With r²SCAN, we obtain for RuIrPd [P3m1] a colour CIELAB (L*) of 89, a colour CIELAB (a*) of 1, a colour CIELAB (b*) of 1 and a colour CIELAB (C*) of 2.

With r²SCAN, we obtain for Ag2Zn [C2/m] a states at the Fermi level of 0.27 per eV per atom.

With HSE, we obtain for FeNiIr2 [P4/mmm] a computed band gap of 0.0 eV.

With r2SCAN+U, we obtain for NaLaNiWO6 [P2_1/m] a field gradient Vzz (W) of 9.09 ×10²¹ V/m² and a field gradient's asymmetry (W) of 0.21.